First-principles data

Calculations on CsRbH2BrCl3 (C2) with rSCAN (remark: doubtful: it includes the strain energy of another functional's geometry) yield an energy relative to the composition-weighted average of CsRbH<sub>2</sub>Cl<sub>4</sub> and CsRbH<sub>2</sub>Br<sub>4</sub> in their I422 forms of 0.812 meV atom⁻¹.